Q: What does revPBE+D3 give for alpha-copper indium selenide?
A: The enthalpy of formation is -0.32 eV per atom.
In experiments on it, the formation enthalpy is -200 kJ/mol, or -0.52 eV/atom.